DFT results

compound & space group & system & theory & remark & result \\
\hline
trigonal SnTiS2Te2 & P3m1 & - & r²SCAN+rVV10 & - & D(E) averaged from about 0.4 eV below to about 0.4 eV above EF 0.406 states/eV per atom \\
monoclinic NiPdTe2Se2 & P2 & periodic 2/2 multilayer & PBEsol & - & D(E) averaged from about 0.4 eV below to about 0.4 eV above EF 0.487 states/eV per atom \\
AsSbSe2Te & - & two-dimensional structure, 180°-twisted bilayer, Se-on-Se stacking & LDA & doubtful & electron affinity 4.96 eV \\
GST124 (GeSb2Te4) & - & two-dimensional structure, two monolayers stacked with a 180° twist, tellurium above antimony & rev-vdW-DF2 & doubtful & work function 4.39 eV \\